r²SCAN+U, with PBEsol+U's ε∞ predicts that Mn2InW3Se8 in Cm (remark: relaxed again into space group C2/m, with a volume 10% larger than its try's) has a static permittivity of 10.8.
DFT (r2SCAN) predicts that a Be3Mn(112) slab in P4/mmm has a surface energy of 2.71 J/m2.